Simulation summary

monoclinic SiSe2 (C2/c, monoclinic) / the study of doping limits (r2SCAN+rVV10, against HSE06's band edges) / p-type doping limit relative to the valence band maximum: -1.00 eV / n-type doping limit below the conduction band minimum: -0.56 eV
trigonal ZnCd3Ti4B7 (P-3m1, trigonal) / r2SCAN meta-GGA / heat of formation: -0.78 eV per atom
tetragonal Ti2Sr3O7 (P4/mmm, tetragonal) / r2SCAN meta-GGA / heat of formation: -3.41 eV per atom
monoclinic TaGaCs2Se4S (C2/m, monoclinic) / r2SCAN+rVV10 / atomic volume: 35.3 Å3/atom
CuAu-I ordered InGaAs2 (P-4m2) / r2SCANh / heat of formation: -0.43 eV per atom
hexagonal InBaI3 (P63/m, hexagonal) / HSE06 hybrid DFT / theoretical direct band gap: 1.43 eV
tetragonal GaInZnP4H4 (I-4, tetragonal) / HSE06 hybrid DFT / magnetic moment per atom: 0.00 μ_B/atom
monoclinic Na3B4C32 (P2/m, monoclinic) / r2SCAN meta-GGA / atomic volume: 11.6 Å3/atom